DFT results

At the DFT-PBEsol level, the (010) surface of MgCdZn2S4 (Cm) (9.8 Å film) shows an ionisation energy of 6.17 eV.
At the DFT-r2SCAN level, the (10-10) surface of TiNbC2 (R-3m) (3.6 Å film) shows a vacuum work function of 3.54 eV.
At the PBE+D3(BJ) level, the neutral point defect V_Cd (site 1 of 2) in MgCd2Zn3O6 (Cm) (36-atom cell, from the pure elements) (remark: doubtful: it includes the strain energy of another functional's geometry) shows an E_f of 4.65 eV.
At the DFT-PBE level, C54-TiSi2 shows a DOS near EF (about ±0.2 eV) of 0.376 states/eV per atom.
At the r²SCAN+D3(BJ) level, SiGe2N4 (I-42d) (remark: doubtful: it includes the strain energy of another functional's geometry) shows a formation enthalpy of -0.53 eV/atom.
According to AM05, TiMo3N4 (P-6m2) has a DOS near EF (about ±0.4 eV) of 0.429 states/eV per atom.
According to MACE-MPA-0 (machine-learned potential), the (11-20) surface of CrFeSeTe (P3m1) (7.7 Å film) has an E_surf of 0.41 J m-2.
At the DFT-PBEsol level, a neutral Ca vacancy in CaCu5 (P6/mmm) (36-atom cell) shows an average outward breathing displacement of the defect's nearest neighbours of -0.053 Å and a largest host-atom relaxation distance of 0.235 Å.
At the mBJ level, YLuGe2O7 (C2) (remark: doubtful) shows an orientationally averaged effective hole mass (harmonic average) of 4.410 m0.
At the DFT-PBEsol level, ordered Sn0.25Si0.25Ge0.5 (R3m) (remark: doubtful) shows a DOS near EF (about ±0.2 eV) of 0.053 states/eV per atom.
At the r²SCAN+rVV10 level, ordered W0.5Mo0.5O3 (Pmn21) shows a calculated electronic band gap of 1.50 eV.
According to DFT-PBEsol, a two-dimensional crystal of Al4Te2SeS has an EA of 4.02 eV.
At the WC level, the neutral point defect V_N (next to 6 W) in TaW2N3 (P-6m2) (24-atom cell, from the pure elements) (remark: doubtful: it includes the strain energy of another functional's geometry) shows an E_f of 0.05 eV.
According to DFT-PBEsol, the (110) surface of RuO2 (I41/amd) (5.4 Å film) has a mean NN distance of 1.878 Å, a film thickness t from the outermost nuclear positions of 3.809 Å and a shortest interatomic distance d_min of 1.861 Å.
At the DFT-PBEsol level, the (110) surface of MgPb4SnS6 (P2/m) (3.6 Å film) shows an EA of 3.64 eV.
At the r²SCAN+rVV10 level, a two-dimensional crystal of PbO shows an EA of 1.83 eV.